a bilayer of SnSSe (S-Sn-Se from the bottom) on SnSSe (Se-Sn-S from the bottom) midway between AcB CaB and AcB AbC stacking, sites lettered from the bottom, anions in capitals
functional: optB86b-vdW
remark: not checked against measurements; sensitive to the choice of valence shells
energy relative to AcB CaB stacking: 22.31 meV per unit cell
interlayer spacing between the facing atomic planes: 3.028 Å